Calculations on a Zn atom (bonded to 4 O; 2.93 Å from the defect) at an O vacancy holding two H (charge +2; as one H on metal and a hydroxyl; the missing O was bonded to 1 In, 1 Ga and 1 Zn; nearest metals Ga at 2.1 Å, Zn at 2.2 Å, In at 2.7 Å, Ga at 2.8 Å and Zn at 3.1 Å) in amorphous In-Ga-Zn oxide (In:Ga:Zn = 1:4:1) with r²SCAN (remark: such values missed their lab check; a learned potential made the glass) yield a nuclear quadrupole coupling constant C_Q of ⁶⁷Zn of 18.6 MHz and a η (EFG) of 0.54.
Calculations on Si at a Σ17(530)[001] STGB of bcc W (preferred segregation site, areal solute density 1/0.88 nm⁻²) with r²SCAN yield a distance between the silicon solute and its closest tungsten neighbor of 2.32 Å, a Si solute charge from Bader analysis of -0.44 e and an atomic volume of the Si solute (Voronoi) of 13.0 Å3.
With r²SCAN, we obtain for vacancy-compensated Sr-doped Hf0.25Zr0.75O2 (monoclinic, P21/c) with 3.12% Sr on cation sites and 1.56% vacancies on O sites (fully relaxed, single Zr24Hf7SrO63 SQS) (remark: not checked against measurements) a relative energy (polar Pca2_1 phase = 0) of -39.7 meV per formula unit.
Calculations on a C atom (bonded to 3 H and C; one of 4 alike) of intact adsorbed Si(OEt)4 on Mo(110)-(2×1) with 0.5 ML of O in threefold hollow sites (adsorption density 0.89 nm⁻²) with PBEsol ΔSCF on r2SCAN+rVV10 geometries (remark: not checked against measurements; at best metastable, as a reacted form is lower; the hole is probably overscreened in this small cell) yield a core-level C 1s binding-energy shift (relative to C bonded to 3 H and C in gaseous Si(OEt)4, after adding the adsorbate-free surface's work function) of -0.13 eV.
Calculations on the reaction Si2Cl6* → SiCl2SiCl3* + Cl* on Si-terminated PtSi(011) (axes b < a < c) precovered with 3.8 CH2CHCH2 per nm² (periodic surface cell of 1.58 square nanometres) with rev-vdW-DF2 (remark: the barrier may be too high, as the path starts above the reactants' lowest state; the barrier may be too low, as DFT didn't follow the whole path) yield a Si-Cl bond length in the transition state (breaking bond) of 2.53 Å, an absolute value of the transition-state imaginary frequency, frozen slab of 102 cm-1, a net QTAIM charge on the adsorbate in the transition state of -0.68 e and a ZPE difference between transition state and initial state of -0.05 eV.
Calculations on Sc on Hf's site next to Sn on Hf's site in monoclinic HfO2 (space group P21/c) (charge 0, spin 1/2, about C1 symmetry, nucleus: Hf with 7 O at 2.03 to 2.21 Å, 2.14 Å from the atom with the most spin) with DD-PBE0 on HSE06 geometries (remark: the isotropic part lacks core polarization) yield an A_iso(¹⁷⁷Hf) of -18.3 MHz and a dipolar ¹⁷⁷Hf hyperfine coupling constant T (A∥ = a_iso + 2T) of -0.76 MHz.
Calculations on one impact of a neutral 15 eV Ar atom on free sheet of graphene (incident along the normal, on a line that passes 1.10 Å from C at the top and 1.11 Å from C at the top, slab at 0 K, depths below the host's highest atom, negative above it) with r2SCAN molecular dynamics (remark: one trajectory, not a mean) yield a ΔPE at 1.3 fs of -0.02 eV, a ΔPE at 9 fs of 0.35 eV, a ΔPE at 16.9 fs of 3.03 eV, a ΔPE at 27.2 fs of 9.28 eV, a ΔPE at 29.7 fs of 9.46 eV and a ΔPE at 63.5 fs of 6.80 eV.
With RPBE on r2SCAN geometries, we obtain for Si substituting for Zr in amorphous Ni50Zr50 (sample mean, one value per site) (remark: not checked against measurements; a learned potential made the glass; some hops differ from the host atom's; only 1 site gave a value; sites were chosen for an easy hop of the host's atom) an energy gained on bringing a Zr vacancy from far away to a neighbouring site of -0.02 eV.
With rev-vdW-DF2, we obtain for the reaction SiH4* + Cl* → SiH3* + HCl* on Si-terminated CoSi2(111) precovered with 9.9 Cl per nm² (periodic surface cell of 1.12 square nanometres) (remark: this method missed its lab check on clean surfaces' barriers; the surface itself rearranges; the layer rearranges into a lower form than its reference; an adsorbed state may be short-lived; the layer has a lower arrangement that the search missed; the barrier may be too high, as the path starts above the reactants' lowest state; the layer rearranges into a higher form than its reference, and a lower one may exist; may include a further rebuilding of the surface) an E_a,rev (from separately adsorbed products) of 1.84 eV.
With r²SCAN, we obtain for the Ti-F pair (Ti on Ru's site and F off-centre on a vacant Ru site) in hexagonal Ru (space group P6_3/mmc, No. 194) (96-site supercell, pair separation 3.11 Å, lattice-site separation 2.65 Å, no common host neighbors, F coordinated by 3 Ru) a minimum F-Ru distance of 2.16 Å and an off-centre shift of fluorine relative to its lattice site of 0.70 Å.
Calculations on a short-circuited Ru(0001)/HfO2(001)/Ru(0001) capacitor with a monoclinic (P21/c) film (8 cation planes thick, clamped to the polar phase's lattice, twofold axis a along the polar phase's long axis, hcp Ru strained to fit the film, abrupt single-domain model, at the wider of its two interfaces) with r2SCAN+rVV10 (remark: not checked against measurements; the electrode is strained by up to 6.4%) yield an areal density of contacts between oxygen in the film and ruthenium in the electrode of 11.5 per nm², a shortest O(film)–Ru(electrode) distance of 2.12 Å, an average O(film)–Ru(electrode) bond length of 2.21 Å, an areal density of contacts between hafnium in the film and ruthenium in the electrode of 25.5 per nm², a shortest Hf(film)–Ru(electrode) distance of 2.87 Å and an average Hf(film)–Ru(electrode) bond length of 3.28 Å.
Calculations on a B–vacancy defect pair (BBe–VBe) in wurtzite BeO (space group P6_3mc, No. 186) (most favourable atomic arrangement for each defect charge) with HSE (remark: its two charges lie on unlike sites or axes; not checked against measurements) yield a Fermi level above E_V at which the stable charge state changes between +1 and 0, for a hydrostatic volume change of -1.5% of 1.203 eV, a Fermi level above E_V at which the stable charge state changes between +1 and 0, for a hydrostatic volume change of +1.5% of 1.204 eV, a defect level E(+1/0) − E_v, (001) biaxial strain of -2% of 1.260 eV, a defect level E(+1/0) − E_v, (001) biaxial strain of +2% of 1.052 eV, a thermodynamic transition level (+1/0) relative to the valence band maximum, uniaxial stress along [100] giving -1% strain, energetically preferred orientation of 1.242 eV and a thermodynamic transition level (+1/0) relative to the valence band maximum, uniaxial stress along [100] giving +1% strain, energetically preferred orientation of 1.197 eV.